With r2SCAN on r2SCAN+rVV10 geometries, we obtain for the 10-cation-layer free-standing (11-20) slab of hexagonal wurtzite ZnO (P63mc) (relaxed in-plane lattice parameters, as-cut surface areas, clean surfaces) (remark: not checked against measurements) a surface energy σ (mean of both faces) of 1.16 J m⁻², a formation energy E_f with respect to bulk wurtzite (P63mc) of 210.4 meV per cation and an absolute vacuum-level difference between the two surfaces of 0.00 eV. Calculations on one N atom replacing one O atom in amorphous In-Zn oxide (In:Zn atomic ratio 1:2) (on the site of a host O formerly bound to Zn (1.88 Å), Zn (1.92 Å), Zn (1.94 Å) and Zn (2.12 Å)) with HISS (remark: a learned potential made the glass; not checked against measurements, and a related check on crystals missed; a single hole may be bound too weakly; one site in one model) yield a (+/0) level's depth below the conduction band minimum of 1.12 eV, a (0/-) level's depth below the conduction band minimum of 0.60 eV, a (+/0) level relative to the valence band maximum of 1.77 eV and a (0/-) level relative to the valence band maximum of 2.30 eV. Calculations on atomic Cl on the unpassivated (001) facet of m-WO3 (surface coverage 0.92 /nm²) with r2SCAN+rVV10 yield an adsorbate charge state from Bader charge analysis (net charge, electron gain negative) of -0.17 e, an adsorption-induced vacuum level shift of 0.02 eV and a size of the Hirshfeld-partitioned spin moment on the adsorbed species of 0.65 μB. With transition-state theory on r2SCAN+rVV10, we obtain for the reaction B-O-H* + HfCl4 → B-O-HfCl3* + HCl (next cycle's ligand exchange; following O-H* + BCl3 → O-BCl2* + HCl and then O-BCl2* + H2O → O-BCl(OH)* + HCl and then O-BCl(OH)* + H2O → O-B(OH)2* + HCl; the grafted B is bonded to one O of the surface) on low-cristobalite SiO2(101) with 4.9 single silanol groups per square nanometre (1.63 nm² surface cell) (remark: this method missed its lab check on barriers; the products lie above the transition state) a log10 of the number of barrier crossings per second per free site from the gas at 1 Torr, 400 °C of 4.1, a log10 of the rate constant in s⁻¹ from the adsorbed state at 100 °C of 5.4, a log10 of the rate constant in s⁻¹ from the adsorbed state at 200 °C of 7.0, a log10 of the rate constant in s⁻¹ from the adsorbed state at 300 °C of 8.1 and a log10 of the rate constant in s⁻¹ from the adsorbed state at 400 °C of 8.8. Calculations on an In atom (neighbours O at 2.09, 2.14, 2.20, 2.24, 2.27 and 2.58 Å; nearest metal Ga at 3.14 Å; 4.97 Å from the defect) at an O vacancy holding one H (charge 0; as H on metal; the missing O was bonded to 1 In, 1 Ga and 1 Zn; nearest metals Ga at 2.0 Å, In at 2.0 Å, Zn at 2.1 Å, Zn at 2.8 Å and Ga at 3.0 Å) in amorphous InGaZnO4 generated with a cooling rate of 3 K/ps with LAK on r2SCAN geometries (remark: not checked against measurements; a learned potential made the glass; it may ionize in a larger cell; the isotropic part lacks core polarization; this form is never the stable one in HSE06) yield an isotropic hyperfine constant A_iso of ¹¹⁵In of 114 MHz, a smallest-magnitude principal value of the ¹¹⁵In hyperfine tensor of 114 MHz, a principal value of A(¹¹⁵In) with the second-largest magnitude of 114 MHz and a principal value of A(¹¹⁵In) with the largest magnitude of 116 MHz. Calculations on Cu randomly substituted for Al in Ir-Al compound IrAl (Pm-3m, no. 221) (11.8 defects per 100 lattice sites, i.e. 24% of the Al sublattice) with GGA-PBEsol yield an RMS atomic displacement from lattice sites of 0.03 Å and a largest principal strain against the perfect crystal at equal volume (in any cell, uncertain by up to 2 points) of 0.1 %. Calculations on AlMe2Cl adsorbed on amorphous Al2O3 with 7.2 OH per nm² (coverage 0.90 per nm², intact) with RPA@PBEsol//r2SCAN+rVV10 (remark: not checked against measurements; one small patch, and a learned potential made the glass; counts from the monomer, though the vapour can be largely dimers; the surface is metastable, as it has a lower form; a bond of the surface opens) yield an E_slab+ads − E_slab − E_ads,free of -2.01 eV. With ωB97X-D3(BJ), we obtain for gaseous Ru(CO)3(NCMe)⁻ (doublet, anion of: (acetonitrile)tricarbonylruthenium) a maximum Hirshfeld spin population on a single CO ligand of 0.24 and a Hirshfeld spin population on the acetonitrile ligand of 0.14. Calculations on the gas-phase protolysis MoOF4 + HN(CH3)2 → MoO(N(CH3)2)F3 + HF with PW6B95-D3(BJ)//ωB97X-D3(BJ) (remark: the same calculation in ωB97M-V missed its lab check on activation energies) yield a ΔH‡(298 K) relative to separated reactants on the singlet surface of 24.1 kJ/mol. Calculations on tetragonal (P42/nmc) ZrO2 with La on 3.12% of the cation sites, Gd on 3.12% of the cation sites and compensating vacancies on 1.56% of the O sites (stress-free, one quasi-random Zr30LaGdO63 cell) with DFT-LDA (remark: the same calculation in r2SCAN+rVV10 missed its lab check) yield an average clamped static dielectric constant of 38.9, a lowest principal low-frequency permittivity at constant strain, electronic plus ionic of 23.0, a median principal value of the static relative permittivity tensor, constant strain of 44.6 and a largest principal static dielectric constant at fixed strain of 49.2. Calculations on S substituting for Ni at the Σ3 (111)[1-10] symmetric tilt grain boundary in CsCl-type NiAl (areal solute density 7.04 atoms/nm²) with r²SCAN (remark: the solute changed the boundary's structure; the solute may have parted the grains) yield a closest S-Ni approach of 2.31 Å, a closest S-Al approach of 2.36 Å, a Bader-analysis charge state of the sulfur solute (negative = electrons gained) of -1.51 e and an additional expansion perpendicular to the boundary plane vs. the clean boundary of 1.55 Å. With transition-state theory on r2SCAN+rVV10, we obtain for the reaction SiH4(g) → SiH3* + H* (dissociative adsorption; SiH3 goes to the Ge atom and H to the Si atom) at the two atoms of one dimer (bare Si and bare Ge) on H-terminated Si(001)-(2×1) except at the reaction site (2.36 nm² surface cell) (remark: this method missed its lab check on barriers) a log10 of the rate constant in s⁻¹ from the adsorbed state at 800 °C of 10.9.